WTa7C4 in Pm, monoclinic by LDA -> DOS within ~0.4 eV of EF 0.323 states/eV per atom
Ir2Nb5Zr in P-4m2, tetragonal by MS1 -> DOS within ~0.4 eV of EF 0.654 states/eV per atom
AlPd2Zr3 in P4/mmm, tetragonal by r2SCAN+SOC -> DOS within ~0.4 eV of EF 0.858 states/eV per atom
Cu3Pt5 in P1, triclinic, zinc dopant on a platinum site (ZnPt) (site 4 of 5), 1 in every 15 substituted by r2SCAN -> DOS within ~0.4 eV of EF 0.742 states/eV per atom
AgMgCa4 in P4/mmm, tetragonal, indium dopant on a magnesium site (InMg), x_In = 25% by optB88-vdW -> DOS within ~0.4 eV of EF 0.868 states/eV per atom
AuPt12Sb3 in P4/mmm, tetragonal, iron dopant on a platinum site (FePt) (site 1 of 5), 1 in every 24 substituted by r2SCAN -> DOS within ~0.4 eV of EF 0.476 states/eV per atom, electron spin polarization in an energy window around EF -8.42 %, total spin magnetic moment of the cell 3.605 μ_B, max. atomic spin moment ms 3.522 μ_B
SnTi3 in Pm-3n, cubic, indium dopant on a tin site (InSn), 1 in every 8 substituted by PBEsol -> DOS within ~0.4 eV of EF 1.487 states/eV per atom
BaMg11Zn in P-1, neutral Zn-on-Mg antisite (next to 2 Ba, 9 Mg and 1 Zn), 26-atom cell by vdW-DF3-opt1 -> DOS within ~0.4 eV of EF 0.467 states/eV per atom